DFT results

When the V_Ge-Si_Ge complex in rutile germanium dioxide (charge -2, spin 1, about C1 symmetry, nucleus: O with 2 Ge at 1.90 to 1.91 Å, with the most spin) is calculated with r²SCAN on HSE06 geometries (remark: the sign means little, as η is near 1), the ¹⁷O nuclear quadrupole coupling e²Qq/h is -11.7 MHz. When an O atom (bonded to 1 In and 2 Ga; to 2 In and 1 Ga without the defect; 2.82 Å from the defect) at interstitial H (charge -1; as a hydroxyl; nearest metals Ga at 2.3 Å, Ga at 2.4 Å, In at 2.7 Å, In at 2.8 Å and In at 3.0 Å) in amorphous In-Ga-Zn-O (In:Ga:Zn = 2:3:1) is calculated with DFT-r2SCAN (remark: not checked against measurements; a learned potential made the glass; metals trap two of the electrons, and in HSE06 such forms are almost never as stable as charge +1; includes a lasting rearrangement of the glass; without the cell's charged background, about 0.2 eV higher per unit of positive charge; with the core hole its sign may differ), the initial-state O 1s core-level shift (CLS) from the mean O binding energy in the defect-free film is -0.02 eV and the O 1s binding energy shift without final-state effects, relative to the same atom in the absence of the defect is 0.42 eV. When the Si_Y-N_O complex in C-type yttrium oxide (charge +3, C1 symmetry, local vibrational mode: the 2nd highest of 5) is calculated with HSE06 at r²SCAN's lattice (remark: its lab check passed, but had no case like this), the harmonic frequency is 914 cm-1. We ran RPBE//rev-vdW-DF2 on atomic H adsorbed on Ir(111) precovered with 1.9 (Cp) per nm² (1.61 nm² cell) (remark: the same calculation in rev-vdW-DF2 missed its lab check on clean surfaces; the layer has a lower arrangement that the search missed; the clean surface's cell may differ in width) and found that its change in adsorbate binding energy from the clean surface (positive = weakened, negative = strengthened) is 0.02 eV.